DFT results

| crystal | symmetry | system | theory | result |
|---|---|---|---|---|
| ordered In0.5Ga0.5N | P3m1, no. 156 | (11-20)-plane biaxial strain: +3%, cell clamped out of plane | PBEsol | mean nearest-neighbor separation 2.055 Å; shortest center-to-vertex distance in the N coordination polyhedron 1.968 Å; longest N–X distance (X = first-shell neighbor) 2.232 Å |
| InCuPI | I2_12_12_1, no. 24 | strained +4.5% in shear between [010] and [001] | PBE | mean nearest-neighbor separation 2.451 Å; shortest center-to-vertex distance in the I coordination polyhedron 2.786 Å; longest I–X distance (X = first-shell neighbor) 3.080 Å |